First-principles data

We ran SG4 on Au6Ag5Ge (Immm) (remark: doubtful: it includes the strain energy of another functional's geometry) and found that its E_f is 0.0 eV atom⁻¹.
We ran DFT (r2SCAN) on the (110) surface plane of Cu2HfSe3 (C2/m) (11.2 Å thick film) and found that its surface formation energy is 0.6 J/m^2.
When a neutral phosphorus vacancy (V_P) (site 2 of 3) in Al8P3As4Sb (Pm) (supercell of 64 atoms) is calculated with hybrid DFT (HSE06), the calculated largest eigenvalue gap in the neighborhood of the Fermi level is 0.470 eV and the calculated highest occupied to lowest unoccupied eigenvalue gap is 0.000 eV.
We ran DFT (PBEsol) on TaNbW2 (F-43m) and found that its Hill-averaged Poisson ratio is 0.352.